Compound & Space group & Method & Result \\
\hline
L10 NiPt & P4/mmm & PBE & mean ρ0 × λ over crystal directions 4.994 10⁻¹⁶ Ω m²; basal-plane ρλ 4.950 10⁻¹⁶ Ω m²; ρλ along the c-axis 5.085 10⁻¹⁶ Ω m² \\
CoRh2Al3 & P-3m1 & PBE & mean ρ0 × λ over crystal directions 17.16 10⁻¹⁶ Ω m²; basal-plane ρλ 17.12 10⁻¹⁶ Ω m²; ρλ along the c-axis 17.23 10⁻¹⁶ Ω m²; mixing energy relative to CoAl and RhAl in the Pm-3m structure 20.68 meV per atom; Poisson's ratio (Hill) 0.274; aggregate compressional wave velocity VP 6.621 km/s \\